Simulation summary

Task: estimate the DFT-r2SCAN result for a (10-1) slab of CuHf3Si3 (C2/m).
Answer: γ_surf 2.16 J/m^2

Q: What does DFT-r2SCAN give for a (10-1) slab of AsCdGePSn (P1)?
A: The γ_surf is 0.66 J/m^2.

Task: estimate the r²SCAN+rVV10 result for a (103) slab of BaO2Sc2 (I4/mmm).
Answer: γ_surf 0.78 J/m^2

Q: What does r²SCAN+rVV10 give for a (21-31) slab of ordered Sn0.75Ge0.25Te (R3m)?
A: The γ_surf is 0.40 J/m^2.

Task: estimate the DFT-r2SCAN result for the (100) surface of Li2SrBr4 (Pnma).
Answer: γ_surf 0.21 J/m^2

Task: estimate the DFT-r2SCAN result for a (11-2) slab of OSc6Zr2 (C2/m).
Answer: γ_surf 1.30 J/m^2

Q: What does DFT-r2SCAN give for a (30-31) slab of AgPbY (P-62m)?
A: The γ_surf is 1.03 J/m^2.

Task: estimate the DFT-r2SCAN result for the (10-14) surface of Y2CSe (R-3m).
Answer: γ_surf 0.79 J/m^2

Task: estimate the DFT-r2SCAN result for a (401) slab of Ge4InPd2Y4 (C2/m).
Answer: γ_surf 1.28 J/m^2

Q: What does DFT-r2SCAN give for a (001) slab of AgInSe4Zn2 (I-42m)?
A: The γ_surf is 0.46 J/m^2.

Q: What does DFT-r2SCAN give for a (11-23) slab of AsGaInP (R3m)?
A: The γ_surf is 0.71 J/m^2.

Task: estimate the r²SCAN+rVV10 result for a (100) slab of In4La3Mg7 (C2/m).
Answer: γ_surf 1.09 J/m^2

Task: estimate the DFT-r2SCAN result for a (40-3) slab of Ga4Mg7Sr3 (C2/m).
Answer: γ_surf 0.83 J/m^2

Task: estimate the DFT-r2SCAN result for the (100) surface of LiTiIrAl (F-43m).
Answer: γ_surf 1.94 J/m^2

Task: estimate the DFT-r2SCAN result for the (111) surface of MnSc2O4 (Fd-3m).
Answer: γ_surf 1.62 J/m^2

Q: What does DFT-r2SCAN give for a (10-12) slab of Mg2N2Sr (P-3m1)?
A: The γ_surf is 1.05 J/m^2.

Q: What does DFT-r2SCAN give for a (302) slab of Si4Ti5 (P41212)?
A: The γ_surf is 2.14 J/m^2.

Q: What does r²SCAN+rVV10 give for a (10-12) slab of Sn3Ti5 (P63/mcm)?
A: The γ_surf is 1.71 J/m^2.

Q: What does DFT-r2SCAN give for a (11-26) slab of La2Pd3Si (R-3m) (remark: perhaps lowered by a distortion)?
A: The γ_surf is 0.92 J/m^2.

Q: What does DFT-r2SCAN give for a (100) slab of CuPd2Pt (Cmmm)?
A: The γ_surf is 1.90 J/m^2.

Q: What does DFT-r2SCAN give for a (10-1) slab of C2V5 (P-1)?
A: The γ_surf is 3.18 J/m^2.

Task: estimate the DFT-r2SCAN result for a (012) slab of naumannite (Ag2Se) (remark: perhaps lowered by a distortion).
Answer: γ_surf 0.35 J/m^2

Task: estimate the DFT-r2SCAN result for the (011) surface of NiPdSi2 (P21/m) (no spin).
Answer: γ_surf 1.42 J/m^2

Q: What does DFT-r2SCAN give for a (110) slab of AlTaZn (Amm2)?
A: The γ_surf is 2.20 J/m^2.